Ni solute at the (11-22)[1-100] STGB in hcp Ru, 1.06 at/nm² of solute / RPBE (remark: the same calculation in r2SCAN missed its lab check) / solute segregation energy from its most stable site in bulk Ru to the most favourable segregation site (negative for exothermic segregation) -0.16 eV